Computed values

* BaZnO2 in Pna21, (100) surface, 12.6 Å film: HSE06 E_vac − E_CBM 0.71 eV
* La2AgCu in Pmn21, (100) surface, 4.7 Å film: PBEsol DOS within ~0.2 eV of EF 1.218 states/eV per atom
* CdHg₂Se₃ in Cc, no. 9: SevenNet-l3i5+D3(BJ) (machine-learned potential) formation enthalpy -0.30 eV per atom
* BaSr₂Ga₂Al₃ in P6₃/mmc, no. 194, Tl_{Ga} defect, 1-in-8 replacement: r2SCAN substitution energy 0.28 eV